First-principles data

crystal & system & theory & remark & interstitial segregation energy from bulk TiSi$_2$ at the lowest-energy segregation site (negative if exothermic) [eV] \\
\hline
interstitial N at the coincidence interface of C54 TiSi2(001) with N-terminated TiN(111) & one solute atom per 1.38 nm², matched at 7:19 surface cells, rotated by 4.2°, TiN strained by -3.1% and -3.6%, with a the shortest axis and c the longest & RPBE & not checked against measurements; an idealized interface, with no sites tried inside the TiN & -1.64 \\